Formula  Space group  Case  Theory  Atomic volume [Å^3/atom]
Sn2Ge4SiC  Fmm2  +2.4% uniaxial strain along [001]  HSE03  22.2
cubic ZrIrPdAl  F-43m  -  r²SCAN  16.2
tetragonal RbAgPo  P4/nmm  -  SOGGA  33.3
tetragonal Pt2Ni2GeSi  P4mm  -  r²SCAN  13.1
rhombohedral HfZrMoN2  R3m  -  r²SCAN  13.0
rhombohedral HgIn4Sb4Se  R3m  -  GAM  37.6
tetragonal La5LiS8  I-4  -  PBEsol  22.5
cubic Ba6HfO8  Fm-3m  -  PET-MAD-S 1.6+D3(BJ) (machine-learned potential)  20.5